Computed values

PBEsol ΔSCF on r²SCAN+rVV10 geometries gives a C atom (in C12H33N4Ti; bonded to 3 H and N; one of 4 alike) of reacted Ti(NEtMe)4 (turned into C12H33N4Ti (with H from the slab, on O)) on (101)-oriented α-cristobalite SiO2 with a single-silanol surface concentration of 4.9 × 10¹⁴ cm⁻² (0.61 nm⁻² coverage) (remark: not checked against measurements; other products may be lower) a core-level C 1s binding-energy shift (relative to C bonded to 3 H and N in gaseous Ti(NEtMe)4) of -0.11 eV.